Calculations on a neutral Ti vacancy (site 1 of 2) in Ti4NbN5 (C2/m) (30-atom cell, from the pure elements) with r2SCAN yield an E<sub>form</sub> of 2.68 eV. Calculations on AlN(10-10) surface (t<sub>film</sub> = 8.0 Å) with PET-OMat-S (machine-learned potential) yield a surface energy per unit area of 2.14 J/m2. With PW91, we obtain for orthorhombic Li<sub>2</sub>HOI(001) surface (Pnma) (t<sub>film</sub> = 6.5 Å) a conduction band minimum below the vacuum level of 2.07 eV. With PBE, we obtain for Au<sub>Ni</sub> in half-Heusler NiMnSb (sublattice concentration 1/8) an a-axis length of 5.980 Å, a mean dopant–neighbour distance over the 8 closest atoms of 2.717 Å and a relative variation of the volume per atom of 3.650 %. With vdW-DF-C09, we obtain for TiN(001) surface (t<sub>film</sub> = 14.7 Å) (remark: doubtful: it includes the strain energy of another functional's geometry) a surface energy per unit area of 1.86 J/m2. Calculations on orthorhombic InSb(010) surface (Pmmn) (t<sub>film</sub> = 15.2 Å) with PBE yield an E<sub>vac</sub> − E<sub>F</sub> of 4.26 eV. Measurements on InSb (F-43m) find a work function of 4.77 eV (300 K, photoelectric emission). Calculations on Ta<sub>Nb</sub> in monoclinic BiNbO<sub>4</sub> (P2/c) (sublattice concentration 1/4) with PBE yield an energy of substitution of -0.57 eV. Calculations on a freestanding sheet of monoclinic VSnSe<sub>4</sub> (P2/m) (1 layer thick) with PBE+D3(BJ) yield an electronic DOS in a window of about ±0.2 eV centered on the Fermi energy of 0.505 states/eV per atom, a spin polarization near E<sub>F</sub> of 62.55 % and a largest on-site spin moment of 1.044 μ_B. Calculations on zabuyelite (Li<sub>2</sub>CO<sub>3</sub>) (C2/c) with PBEsol yield a conduction-band effective mass of 1.92 m0. Calculations on Pb<sub>Ga</sub> (site 2 of 3) in trigonal Ga<sub>6</sub>AsN<sub>5</sub> (P31m) (sublattice concentration 1/18) with PBEsol yield a largest on-site spin moment of 0.188 μ_B. With PBE, we obtain for V<sub>Al</sub>[0] (site 5 of 5) in rhombohedral Al<sub>5</sub>PAs<sub>4</sub> (R3m) (30-atom cell, μ<sub>i</sub> = μ<sub>i</sub>(pure element)) an E<sub>form</sub> of 4.09 eV. With LDA, we obtain for a sheet of Al2TeSe (R3m) (1 layer) (remark: doubtful) a conduction band minimum below the vacuum level of 3.90 eV. Calculations on monoclinic LaYTaNbO<sub>8</sub> (C2) with PBEsol yield an average distance between Nb and its 4 nearest neighbours of 1.894 Å and an average distance between Ta and its 4 nearest neighbours of 1.912 Å. With PBEsol, we obtain for Nb<sub>Ta</sub> (6-fold site) in hexagonal TaMoN<sub>2</sub> (P-6) (x_Nb = 16.7%) an electronic DOS in a window of about ±0.4 eV centered on the Fermi energy of 0.494 states/eV per atom. Calculations on FeIrCo12 (R-3) with PBEsol yield a volume per atom of 10.8 Å3/atom. With optB86b-vdW, we obtain for tetragonal BaO<sub>2</sub>(001) surface (I4/mmm) (t<sub>film</sub> = 13.5 Å) (remark: doubtful: it includes the strain energy of another functional's geometry) a surface energy per unit area of 0.47 J/m2. Calculations on Sb<sub>Se</sub> (next to 3 W) in trigonal WTaSe<sub>2</sub>Te<sub>2</sub> (P3m1) (sublattice concentration 1/8) with LDA (remark: doubtful) yield an electronic DOS in a window of about ±0.4 eV centered on the Fermi energy of 0.510 states/eV per atom. Calculations on the (11-20) surface of TlBiSeTe (R3m) (8.7 Å film) with LDA yield a conduction band minimum below the vacuum level of 4.05 eV. With LDA, we obtain for trigonal SnSi<sub>2</sub>CGe<sub>2</sub>(11-20) surface (P3m1) (t<sub>film</sub> = 3.8 Å) a conduction band minimum below the vacuum level of 4.53 eV. With LDA, we obtain for chalcopyrite CuGaS<sub>2</sub>(110) surface (I-42d) (t<sub>film</sub> = 5.7 Å) a calculated E<sub>gap</sub> of 1.08 eV. As measured, bulk CuGaS2 (chalcopyrite, I-42d) has a band gap of 2.43 eV (direct). With PBEsol, we obtain for a (110) slab of Ti<sub>2</sub>HgSn (film thickness ca. 7 Å, Miller indices {101} in the underlying tetragonal lattice, Zn substitution at the outermost Hg positions) an electronic DOS in a window of about ±0.2 eV centered on the Fermi energy of 0.984 states/eV per atom, a spin polarization near E<sub>F</sub> of -12.00 % and a largest on-site spin moment of 0.524 μ_B. Calculations on a freestanding sheet of skippenite (Bi<sub>2</sub>Se<sub>2</sub>Te) (2 layers thick) with HSE06@PBE yield a conduction band minimum below the vacuum level of 4.58 eV. Calculations on monoclinic Ru<sub>2</sub>Rh(001) surface (C2/m) (t<sub>film</sub> = 6.1 Å) with r2SCAN yield a mean distance to the closest neighbouring atom of 2.600 Å, a distance between the top and bottom atomic planes of the slab of 4.354 Å and a shortest nearest-neighbor distance of 2.597 Å. With PET-OMat-S (machine-learned potential), we obtain for tetragonal KFe<sub>2</sub>As<sub>2</sub> (I4/mmm) a volume per atom of 20.0 Å3/atom. With r2SCAN, we obtain for P<sub>C</sub> (next to 1 Nb and 3 Si) in trigonal NbSi<sub>2</sub>C<sub>3</sub> (P3m1) (sublattice concentration 1/12) an a-axis length of 3.190 Å, a c-axis lattice parameter of 8.258 Å, a mean dopant–neighbour distance over the 4 closest atoms of 2.250 Å and a relative variation of the volume per atom of 4.199 %. Calculations on V<sub>Cu</sub>[0] (10-fold site) in monoclinic KCu<sub>3</sub>S<sub>2</sub> (C2/m) (36-atom cell, μ<sub>i</sub> = μ<sub>i</sub>(pure element)) with TPSS (remark: doubtful: it includes the strain energy of another functional's geometry) yield an E<sub>form</sub> of 0.14 eV. With PBEsol, we obtain for F substituting for O in Gd2O2Se (P-3m1) (8.33% F) a cell spin magnetic moment of 83 μ_B and a largest on-site spin moment of 6.746 μ_B. With PBE+D3(BJ), we obtain for a sheet of CrSiTe3 (R-3) (1 layer) an ionization potential (IP) of 4.84 eV. With revTPSS, we obtain for orthorhombic PbGeSSe (Pmn2<sub>1</sub>) (remark: doubtful: it includes the strain energy of another functional's geometry) a ΔH<sub>f</sub> of -0.38 eV atom⁻¹. Calculations on trigonal In<sub>2</sub>O<sub>3</sub>(0001) surface (P3<sub>1</sub>21) (t<sub>film</sub> = 4.9 Å) with PBE yield a conduction band minimum below the vacuum level of 5.55 eV. As measured, In2O3 (Ia-3) has an electron affinity of 4.5 eV. Calculations on WC-type TaN with rSCAN yield an electronic DOS in a window of about ±0.4 eV centered on the Fermi energy of 0.040 states/eV per atom. Calculations on V<sub>O</sub>[0] in tetragonal Ca<sub>4</sub>PBiO (I4mm) (35 atoms/cell) with PBE yield a mean outward displacement of first-shell atoms from the defect site of 0.061 Å and a maximum displacement of a host atom from its unrelaxed position of 0.087 Å.